Calculated properties

Q: What does PET-OMAD-S (machine-learned potential) give for AlB2-type VB2?
A: The lowest optical phonon at the zone centre (negative if imaginary) is 459.8 cm⁻¹.

Task: estimate the PET-OMAD-S+D3(BJ) (machine-learned potential) result for ordered In0.25Ga0.5Al0.25As [P-4m2].
Answer: lowest optical phonon at the zone centre (negative if imaginary) 45.97 cm⁻¹

Q: What does r²SCAN give for SrGaGeH [P3m1] (+2% biaxial strain in the (10-10) plane)?
A: The lowest optical phonon at the zone centre (negative if imaginary) is 107.1 cm⁻¹.

Task: estimate the PBE+D3(BJ) result for GaNbS4 [P2/m].
Answer: lowest optical phonon at the zone centre (negative if imaginary) -250.8 cm⁻¹

Q: What does GGA-PBE give for TaZrC2 [R-3m]?
A: The lowest optical phonon at the zone centre (negative if imaginary) is 145.3 cm⁻¹.

Task: estimate the DFT-LDA result for PbTiO3 [P4mm] (+3.6% biaxial strain in the (001) plane, other dimensions held) (remark: doubtful).
Answer: lowest optical phonon at the zone centre (negative if imaginary) -75.25 cm⁻¹

Q: What does PET-OMat-S (machine-learned potential) give for ordered ZnGe0.5Si0.5N2 [Pc]?
A: The lowest optical phonon at the zone centre (negative if imaginary) is 128.6 cm⁻¹.

Task: estimate the rev-vdW-DF2 result for 1T-PtS2 (-1.2% biaxial strain in the (0001) plane).
Answer: lowest optical phonon at the zone centre (negative if imaginary) 292.0 cm⁻¹

Q: What does PET-MAD-S 1.6 (machine-learned potential) give for NiSi2 [Fm-3m] (-3% uniaxial strain along [110])?
A: The lowest optical phonon at the zone centre (negative if imaginary) is 317.0 cm⁻¹.

Q: What does GGA-PBE give for ordered In0.75Al0.25N [Cmmm] (remark: doubtful)?
A: The lowest optical phonon at the zone centre (negative if imaginary) is -36.00 cm⁻¹.

Task: estimate the PET-OMAD-S (machine-learned potential) result for HfSiC2 [P63mc].
Answer: lowest optical phonon at the zone centre (negative if imaginary) 44.49 cm⁻¹

Q: What does GGA-PBEsol give for KCd4P3 [R-3m] (+3% biaxial strain in the (0001) plane, other dimensions held)?
A: The lowest optical phonon at the zone centre (negative if imaginary) is 37.45 cm⁻¹.

Task: estimate the GGA-PBEsol result for CaF2-type CoSi2 (-0.5% uniaxial strain along [111]).
Answer: lowest optical phonon at the zone centre (negative if imaginary) 342.0 cm⁻¹

Q: What does SevenNet-l3i5 (machine-learned potential) give for HfCoSi2 [Pmma]?
A: The lowest optical phonon at the zone centre (negative if imaginary) is 68.71 cm⁻¹.

Task: estimate the PET-MAD-S 1.6 (machine-learned potential) result for Sc3InB2N6 [C2].
Answer: lowest optical phonon at the zone centre (negative if imaginary) -107.7 cm⁻¹

Q: What does GGA-PBE give for inverse perovskite Ca3SnO (+0.75% uniaxial strain along [001])?
A: The lowest optical phonon at the zone centre (negative if imaginary) is 99.27 cm⁻¹.

Q: What does MACE-MPA-0 (machine-learned potential) give for Ni4PdCuSn2 [R-3m]?
A: The lowest optical phonon at the zone centre (negative if imaginary) is 72.19 cm⁻¹.

Q: What does r²SCAN give for ordered Si0.5Ge0.5 [Cm] (at 1.5 GPa)?
A: The lowest optical phonon at the zone centre (negative if imaginary) is 95.67 cm⁻¹.

Task: estimate the GFN1-xTB (tight binding) result for TiSi4C5 [R3m].
Answer: lowest optical phonon at the zone centre (negative if imaginary) 97.86 cm⁻¹

Q: What does RPBE+D3 give for NaBaIn3P4 [P-43m]?
A: The lowest optical phonon at the zone centre (negative if imaginary) is 61.01 cm⁻¹.

Q: What does PET-OMat-S (machine-learned potential) give for ordered In0.5Al1.5NP [Pm]?
A: The lowest optical phonon at the zone centre (negative if imaginary) is 86.27 cm⁻¹.

Task: estimate the PET-MAD-S 1.6 (machine-learned potential) result for CaZn2Si2 [Imm2].
Answer: lowest optical phonon at the zone centre (negative if imaginary) 24.71 cm⁻¹

Task: estimate the DFT-LDA result for ordered Ge0.25Si0.75 [P3m1] (+2% biaxial strain in the (10-10) plane, other dimensions held).
Answer: lowest optical phonon at the zone centre (negative if imaginary) 92.60 cm⁻¹

Task: estimate the GGA-PBEsol result for AlB2-type ScB2 [P6/mmm] (-0.5% uniaxial strain along [1-100]).
Answer: lowest optical phonon at the zone centre (negative if imaginary) 429.4 cm⁻¹

Task: estimate the PET-MAD-S 1.6 (machine-learned potential) result for InLiO [P4/mmm] (+0.8% biaxial strain in the (110) plane).
Answer: lowest optical phonon at the zone centre (negative if imaginary) 142.1 cm⁻¹

Task: estimate the GGA-PBE result for ordered FeHg0.5Cd0.5 [Fm-3m] (remark: not the ground state).
Answer: lowest optical phonon at the zone centre (negative if imaginary) 101.1 cm⁻¹

Q: What does RPBE give for TlAlPAs [P3m1] (on the lattice of InAlPAs)?
A: The lowest optical phonon at the zone centre (negative if imaginary) is 47.17 cm⁻¹.

Task: estimate the PET-OMat-S (machine-learned potential) result for Y2FeAlO6 [P4/mmm].
Answer: lowest optical phonon at the zone centre (negative if imaginary) -135.2 cm⁻¹

Task: estimate the GGA-PBEsol result for ordered GeSe0.5Te0.5 [P4/mmm] (at 2 GPa).
Answer: lowest optical phonon at the zone centre (negative if imaginary) -90.04 cm⁻¹

Task: estimate the GGA-PBEsol result for ordered Ge0.25Si0.75C [P3m1] (+1.5% biaxial strain in the (0001) plane, other dimensions held).
Answer: lowest optical phonon at the zone centre (negative if imaginary) 146.1 cm⁻¹ and mean electronic relative permittivity 7.499

Q: What does PET-OMAD-S+D3(BJ) (machine-learned potential) give for ordered Sn0.5Si0.5C [P63mc] (-0.8% biaxial strain in the (0001) plane)?
A: The lowest optical phonon at the zone centre (negative if imaginary) is 75.58 cm⁻¹.

Task: estimate the GFN1-xTB (tight binding) result for ordered ZrS0.5Se1.5 [P3m1] (remark: doubtful: it relaxed to a cell whose proportions differ from the given one's by over 8%).
Answer: lowest optical phonon at the zone centre (negative if imaginary) 19.62 cm⁻¹